Calculated properties

With harmonic transition-state theory on rev-vdW-DF2, we obtain for the reaction Co(Cp)* + H* → Co* + CpH* on Si-terminated CoSi2(111) (remark: this method missed its lab check on barriers; the saddle is only one stage's, and another may be higher; DFT didn't follow the whole path) a log₁₀(k_1/s⁻¹), forward step, per site with θ = 1 for each adsorbed reactant, T = 200 °C of -8.2, a log₁₀(k_1/s⁻¹), forward step, per site with θ = 1 for each adsorbed reactant, T = 300 °C of -4.6, a log₁₀(k_1/s⁻¹), forward step, per site with θ = 1 for each adsorbed reactant, T = 400 °C of -2.1 and a log10(k_rev/s⁻¹) at 300 °C, per site at unit coverages of 6.2.
Calculations on gaseous OsOCl4⁻ (doublet, anion of: tetrachlorooxoosmium) with ωB97X-D3(BJ) yield a widest angle at osmium between Os–Cl and Os–O bonds of 115 °.